Simulation summary

formula; symmetry; system; functional; remark; result
Sn3Ge3Si2; No. 156; -; DFT-PBEsol; -; "elastic stiffness c33 129.6 GPa; elastic stiffness c44 29.96 GPa"
Ag3Sb; Pmm2; +1.5% biaxial strain in the (001) plane; DFT (r2SCAN); -; "first-shell Sb bond distance (max.) 3.284 angstrom; out-of-plane strain normal to (001) -2.060 %"
Fe7Ge4; P-6m2; +1% biaxial strain in the (11-20) plane; DFT-PBE; -; magnetization M 1.19 μB per atom
Hf2ZrPb3O9; No. 123; -; HSE06@PBE; -; calculated direct gap Eg,dir 3.501 eV
TiZr2SiO8; No. 119; -; mBJ; -; reciprocal of the direction-averaged inverse hole effective mass 6.438 m0
Al2TeSe; P63mc; -; DFT (LDA); -; "elastic stiffness c13 9.76 GPa; elastic stiffness c33 33.33 GPa; elastic stiffness c44 7.73 GPa; νH 0.254"
AlScLa2O6; No. 123; -; MACE-MPA-0 (machine-learned potential); without LO-TO splitting; highest phonon wavenumber at q = 0 (without LO–TO splitting) 711 cm⁻¹
InB3N4; No. 25; -; rev-vdW-DF2; -; volume per atom 11.4 Å^3/atom